DFT results

Ta$_3$MnRu$_2$ (space group #65) / r²SCAN / worst-axis resistivity scaling figure of merit ρ$_0$ × λ 15.6 ×10⁻¹⁶ Ω m² / current spin polarisation P 15 %
CuC$_3$N$_3$H$_4$Br (space group #2) / r²SCAN+rVV10 / in-plane electron effective mass 2.6 m_e / density of states effective mass for electrons 5.0 m_e / effective conduction band density of states (300 K) 2.8e+20 per cm³ / energy distance from the lowest conduction band to the next 0.11 eV / hole mass 16 m_e / intralayer hole effective mass 13 m_e
Ti$_2$NiIr$_2$AuAl$_2$ (space group #115) / r²SCAN / Ni-site μ$_{spin}$ magnitude (incl. SOC) 0.57 μB / total spin magnetic moment with spin-orbit coupling 1.00 μB per formula unit
NaCuPdF6 (space group P42nm) / r²SCAN+U / E$_{form}$ -1.95 eV per atom
BaYPt2P2 (space group P-3m1) / r²SCAN / n(Ba 5p) per atom summed over filled states 6.0 / barycentre of the filled part of the Ba 5p band referenced to the Fermi energy -13.52 eV / n(Y 4d) per atom summed over filled states 1.9 / barycentre of the filled part of the Y 4d band referenced to the Fermi energy -3.26 eV / n(Pt 5d) per atom summed over filled states 9.1 / barycentre of the filled part of the Pt 5d band referenced to the Fermi energy -3.58 eV
Zr$_7$Ni$_3$ (space group #186) / r²SCAN / imaginary dielectric function ε$_2$ (interband only) at 3 eV 14 / imaginary dielectric function ε$_2$ (interband only) at 5 eV 8.9
Mg3Au2Ga (space group Immm) / r²SCAN / atomic volume 19.0 A^3/atom
Cs$_4$EuBr$_6$ (space group #167) / r²SCAN+rVV10 shifted to the HSE06 gap / refractive index n (λ → ∞) 1.64 / electronic dielectric constant 2.68 / index of refraction at 589 nm 1.66 / zero-frequency electronic birefringence Δn(0) 0.010 / birefringence value (Δn) at λ = 589 nm 0.012 / constringence 36
alpha-iron trifluoride / r²SCAN+U / ⟨V$_{Bader}$⟩(Fe) 7.2 Å³ / ⟨V$_{Bader}$⟩(F) 14.5 Å³
BaAg$_2$SnSe$_3$S (space group #1) / r²SCAN+rVV10 / V$_{zz}$(S) 11.3 ×10²¹ V/m² / asymmetry parameter of the electric field gradient at S 0.78 / S NQCC (absolute value) 18.9 MHz / highest ν$_{NQR}$(S) 10.4 MHz
Rb5UTe5 (space group C2/m) / r²SCAN+rVV10 shifted to the HSE06 gap / refractive index n (λ → ∞) 2.39 / electronic dielectric constant 5.71 / index of refraction at 589 nm 2.29 / zero-frequency electronic birefringence Δn(0) 0.206 / birefringence value (Δn) at λ = 589 nm 0.479 / direct-transition absorption onset at α = 1 × 10⁴ cm⁻¹ 1.16 eV
CaBi2TeO8 (space group Cmmm) / r²SCAN / unscreened free-electron (Drude) plasma energy 2.01 eV / lowest bare plasma energy over all polarisations 0.88 eV / lowest plasmon energy 1.61 eV / width of the transparency window above the plasmon 0.32 eV / solar energy absorption of an opaque layer 74 % / visible light transmission (VLT) through a 10 nm film 79 %
YScAgAl (space group #216) / r²SCAN / reflectance at a wavelength of 450 nm 41 % / reflectance at a wavelength of 550 nm 44 % / reflectance at a wavelength of 633 nm 51 % / reflectance at a wavelength of 650 nm 51 %
TiCu4In (space group F-43m) / r²SCAN / average Bader charge of Ti 1.32 e / average Bader charge of Cu -0.36 e / average Bader charge of In 0.10 e
NiPdCuSn (space group F-43m) / r²SCAN / n(Ni 3d) per atom summed over filled states 9.0 / barycentre of the filled part of the Ni 3d band referenced to the Fermi energy -1.61 eV / n(Pd 4d) per atom summed over filled states 9.4 / barycentre of the filled part of the Pd 4d band referenced to the Fermi energy -3.73 eV / n(Cu 3d) per atom summed over filled states 9.8 / barycentre of the filled part of the Cu 3d band referenced to the Fermi energy -2.78 eV
Y$_{11}$Mg$_9$Zn$_4$ (space group #65) / r²SCAN / net magnetic moment μ 0.04 Bohr magnetons per atom
Ni$_4$ZnIn (space group #12) / r²SCAN / n(In 5p) per atom summed over filled states 2.7 / barycentre of the filled part of the In 5p band referenced to the Fermi energy -4.06 eV
Sr2NbVO6 (space group I4/m) / r²SCAN+U / ⟨V$_{Bader}$⟩(Sr) 15.7 Å³ / ⟨V$_{Bader}$⟩(Nb) 8.7 Å³ / ⟨V$_{Bader}$⟩(V) 7.6 Å³ / ⟨V$_{Bader}$⟩(O) 12.7 Å³
Ca$_2$CuGe$_3$ (space group #191) / r²SCAN / shear modulus μ 45.2 GPa / E 109 GPa / transverse contraction ratio 0.21 / calculated density 4.67 g/cm^3 / bulk modulus B 58.9 GPa / universal elastic anisotropy index 0.80
Y6Ir5Pd (space group Immm) / r²SCAN / plasma energy 4.45 eV / square root of the mean-square Fermi velocity 6.48 ×10⁵ m/s / product of resistivity and mean free path 17.3 ×10⁻¹⁶ Ω m² / minimum plasma frequency 3.41 eV / maximum plasma frequency 4.98 eV / best-axis ρλ 14.0 ×10⁻¹⁶ Ω m²
Ca$_6$RhSb$_2$ (space group #189) / r²SCAN+rVV10 / N_3d(E$_F$) of Ca in states/(eV·Ca atom) 0.23 / N_4d(E$_F$) of Rh in states/(eV·Rh atom) 0.055 / N_5s(E$_F$) of Sb in states/(eV·Sb atom) 0.015 / N_5p(E$_F$) of Sb in states/(eV·Sb atom) 0.12
BaFeC (space group #129) / r²SCAN+rVV10 / V$_{zz}$(Ba) -21.7 ×10²¹ V/m² / asymmetry parameter of the electric field gradient at Ba 0.00 / Ba NQCC (absolute value) 124 MHz / highest ν$_{NQR}$(Ba) 61.8 MHz / V$_{zz}$(Fe) 5.80 ×10²¹ V/m² / asymmetry parameter of the electric field gradient at Fe 0.00
Rb$_2$Pb$_2$Te$_2$Se (space group #12) / r²SCAN+rVV10 / calculated E$_{gap}$ 1.12 eV
ScTi$_4$N$_6$ (space group #63) / r²SCAN / average Bader charge of Sc 1.92 e / average Bader charge of Ti 2.01 e / average Bader charge of N -1.66 e
La2Cu3Al5 (space group Ibam) / r²SCAN / 11 component of the elastic stiffness tensor in Voigt notation 128 GPa / 12 component of the elastic stiffness tensor in Voigt notation 67.4 GPa / 13 component of the elastic stiffness tensor in Voigt notation 67.7 GPa / 22 component of the elastic stiffness tensor in Voigt notation 138 GPa / 23 component of the elastic stiffness tensor in Voigt notation 52.2 GPa / 33 component of the elastic stiffness tensor in Voigt notation 141 GPa
Ba6TeS5 (space group C2/m) / r²SCAN+rVV10 / V$_{zz}$(Te) -0.39 ×10²¹ V/m² / asymmetry parameter of the electric field gradient at Te 0.34
ScRhPtAu (space group #47) / r²SCAN / 44 component of the elastic stiffness tensor in Voigt notation 104 GPa / 55 component of the elastic stiffness tensor in Voigt notation 107 GPa / 66 component of the elastic stiffness tensor in Voigt notation 91.5 GPa
C$_9$H$_5$N$_2$NiS$_2$ (space group #15) / r²SCAN+rVV10 / hull distance 381 meV per atom / atomisation energy per atom 5.18 eV per atom / calculated density 1.83 g/cm^3
Ag5OF4 (space group I4/m) / HSE06 / largest sphere-integrated O moment magnitude 0.39 μB / largest sphere-integrated Ag moment magnitude 0.12 μB
Hg$_2$Sb$_3$Br (space group #15) / r²SCAN+rVV10 / electron mass 5° off the [101] direction 0.21 m_e / electron effective mass along b 0.28 m_e / electron mass 11° off the [10$\bar{1}$] direction 1.4 m_e
Mg2Pt2Sn (space group Immm) / r²SCAN / wavelength of the reflectance dip 430 nm / reflectance at the local minimum of the reflection spectrum 37 %
CrPd$_6$Pt$_2$ (space group #2) / r²SCAN / net magnetic moment μ 0.00 Bohr magnetons per atom